Within PET-MAD-S 1.6 (machine-learned potential), tetragonal Na₄SnSe₄ in P4̄2₁c is found to have an energy of formation of -1.10 eV/atom.
orthorhombic Ga₂AlAsSb₂ in C222 was studied in rVV10 (remark: doubtful: it includes the strain energy of another functional's geometry), where its energy of formation equals -0.19 eV/atom.
Within rVV10, orthorhombic LaTe₂S in Cmcm is found to have an energy of formation of -1.35 eV/atom.
TiNb2Ru3 in P-3m1 was studied in vdW-DF3-opt1 (remark: doubtful: it includes the strain energy of another functional's geometry), where its energy of formation equals -0.36 eV/atom.
Within PBEsol, triclinic In₂Al₃GaN₂As₄ in P1 is found to have an energy of formation of -0.33 eV/atom.
Within MS0, cubic Mg₄Hf₃ZrRh₄Ga₄ in P4̄3m is found to have an energy of formation of -0.59 eV/atom.
Within PBEsol, tetragonal CoSnPb in P4/mbm is found to have an energy of formation of 0.08 eV/atom.
tetragonal FePtPdNi in I4̄m2 was studied in r²SCAN (remark: doubtful: it includes the strain energy of another functional's geometry), where its energy of formation equals -0.19 eV/atom.